Simulation summary

Crystal	Functional	Remark	Activation energy including any defect formation (along [001]) [eV]	Activation energy including any defect formation (along [1-20]) [eV]	Activation energy in the easiest direction minus the bulk's [eV]	Activation energy in the easiest direction minus the bulk's, plus the segregation energy [eV]
Al grain-boundary diffusion in fcc Cu along the Σ5 (210)[001] symmetric tilt boundary	RPBE	the same calculation in r2SCAN missed its lab check	0.68	0.68	-0.96	-1.05